Computed values

## TS for gas-phase protolytic ligand exchange between HfF4 and CH3C(O)OH forming Hf(CH3C(O)O)F3 with release of HF, singlet path
ωB97X-D3(BJ) results
bond-forming H···F distance: 1.03 angstrom
BO_Mayer(H–F) of the forming bond: 0.69

## first-order saddle point on the gas-phase protolysis pathway from SiF4 + H2O2 to SiF3OOH + HF, singlet path
ωB97X-D3(BJ) results
bond-forming H···F distance: 1.18 angstrom
BO_Mayer(H–F) of the forming bond: 0.45